Computed values

r²SCAN+rVV10 run on AgCdGaTe3 (space group Cm) finished: quadrupole coupling size (Ga) = 18.1 MHz, highest NQR line (Ga) = 9.24 MHz
r²SCAN+rVV10 shifted to the HSE06 gap run on C6H8O4 (space group P1) finished: refractive index at 589 nm (at 42° from a) = 1.51, refractive index at 589 nm (at 54° from b) = 1.59, refractive index at 589 nm (at 47° from c) = 1.82
r2SCAN run on WNi14Zn (space group P4/mmm) finished: mean Bader charge (W) = 0.78 e, mean Bader charge (Ni) = -0.08 e, mean Bader charge (Zn) = 0.39 e
r2SCAN run on ScCo2Si3 (space group C2/m) finished: interband ε2 (0.5 eV) = 34, interband ε2 (0.75 eV) = 26, interband ε2 (1 eV) = 28, interband ε2 (1.25 eV) = 27, interband ε2 (1.5 eV) = 20, interband ε2 (2 eV) = 17
r2SCAN run on Sr3Pd4Al2 (space group C2/m) finished: mean Bader charge (Sr) = 1.34 e, mean Bader charge (Pd) = -1.58 e, mean Bader charge (Al) = 1.16 e
r2SCAN run on AgTeOF3 (space group P42/n) finished: theoretical least direct gap with spin-orbit coupling = 3.25 eV
r2SCAN run on Sr3Ag3Ga (space group C2/m) finished: states at the Fermi level per eV per atom of its element (Sr 4d) = 0.68, states at the Fermi level per eV per atom of its element (Ag 4d) = 0.042, states at the Fermi level per eV per atom of its element (Ga 4s) = 0.041, states at the Fermi level per eV per atom of its element (Ga 4p) = 1.15
r²SCAN+rVV10 run on GaIrSe3 (space group P21/m) finished: gap slope with pressure = -35.5 meV/GPa, theoretical gap slope with log volume = 1.03 eV, theoretical least direct gap slope with log volume = 0.56 eV, hydrostatic bulk modulus = 29.0 GPa
r2SCAN run on ScMgB4 (space group P6/mmm) finished: reflectance (450 nm) = 30 %, reflectance (550 nm) = 36 %, reflectance (633 nm) = 36 %, reflectance (650 nm) = 36 %
r2SCAN run on Ca3Au7Ga4 (space group C2/m) finished: unscreened plasma energy of free electrons = 4.34 eV, least unscreened plasma energy over polarisations = 3.98 eV, lowest plasmon = 11.70 eV, plasmonic quality −ε1/ε2 at 633 nm = 0.60, sunlight absorbed by an opaque piece = 32 %, daylight through a 10 nm film = 27 %
r²SCAN shifted to the HSE06 gap+SOC run on Na2U2SiO8F2 (space group I41/amd) finished: refractive index at long wavelengths = 1.73, electronic permittivity = 2.99, refractive index at 589 nm = 1.76, birefringence at long wavelengths = 0.107, birefringence at 589 nm = 0.113, Abbe number = 30
r²SCAN+rVV10 run on Cs6PbCl8 (space group R-3) finished: electron mass (in the ab plane) = 2.0 m_e, electron mass (along c) = 8.5 m_e
r²SCAN+rVV10 run on C16H19BrO3S (space group P-1) finished: volume = 9 Å³/atom
HSE06 run on Na2PdTe2 (space group Cmc21) finished: theoretical least direct gap = 1.64 eV, theoretical band gap with spin-orbit coupling = 0.98 eV, theoretical least direct gap with spin-orbit coupling = 1.55 eV
r2SCAN run on FeCo2Pt3 (space group Cmmm) finished: nearest neighbours (Co–Co) = 2.60 Å, nearest neighbours (Fe–Co) = 2.62 Å, nearest neighbours (Fe–Pt) = 2.62 Å, nearest neighbours (Co–Pt) = 2.63 Å
HSE06 run on ScTi2NbN4 (space group P2/m) finished: theoretical band gap = 0.0 eV